Computed values

Calculations on copper zinc silicon sulfide (Pmn2_1) (+1.5% biaxial strain in the (001) plane, other dimensions held) with DFT (PBEsol) (remark: without LO-TO splitting) yield a top zone-centre optical mode of 492 1/cm.

With N12-SX, we obtain for CO2 (C2221) a calculated bandgap of 9.41 eV.

With DFT (PBEsol), we obtain for Heusler GdPd2In (+2% biaxial strain in the (001) plane) a calculated bandgap of 0.00 eV.

Calculations on strontium thioaluminate (I422) with PET-MAD-S 1.6+D3(BJ) (machine-learned potential) (remark: without LO-TO splitting) yield a top zone-centre optical mode of 524 1/cm.

Calculations on BaSr5SO3Te2 (Cm) with DFT (PBEsol) (remark: without LO-TO splitting) yield a top zone-centre optical mode of 357 1/cm.

With MS1, we obtain for ordered Ba0.25Sr0.25Ca0.5O2 (C2/m) (remark: doubtful) an effective mass of electrons of 0.75 m_0.

With r2SCAN meta-GGA, we obtain for ordered Hf0.5Zr0.5B (Amm2) a volume of 13.2 Å^3/atom.

With r2SCAN meta-GGA, we obtain for Sc3As2Se (Immm) a cell parameter a of 3.866 Å, a lattice parameter b of 5.464 Å, a lattice parameter c of 11.62 Å, a calculated density of 4.920 g/cc and an average nearest-neighbor distance ⟨dNN⟩ of 2.703 Å.

With r²SCAN+D4, we obtain for Ba2LiO2Br (R-3m) (on the lattice of Sr2LiO2Br) a lowest ω_opt(Γ) (< 0 if imaginary) of 44.31 1/cm, a mean high-frequency relative permittivity of 3.423, an isotropically averaged refractive index n(λ → ∞) of 1.850 and a birefringence (ne − no) of -0.146.

Calculations on CaMg2Sb2 (P-3m1) with HSE06@PBE yield a calculated bandgap of 1.33 eV.

With DFT (PBEsol), we obtain for Fr2NaTlF6 (Fm-3m) (remark: without LO-TO splitting) a top zone-centre optical mode of 436 1/cm.

With DFT (PBEsol), we obtain for cubic Th3P4-type titanium(IV) nitride a polycrystalline shear modulus in the Voigt-Reuss-Hill approximation of 152.4 GPa, a Hill Young's modulus EH of 381.0 GPa, an elastic constant C11 of 447.4 GPa, an elastic constant C12 of 157.2 GPa, an elastic constant C44 of 157.5 GPa and an isotropic Poisson ratio (VRH) of 0.250.